| Compound | Symmetry | Functional | Result |
|---|---|---|---|
| ZnCN2 | I-42d | HSE06 | computed minimum direct band gap 5.34 eV |
| Zn4PoSe3 | I-42m | HSE06 | computed minimum direct band gap 1.72 eV; computed band gap with SOC 1.31 eV |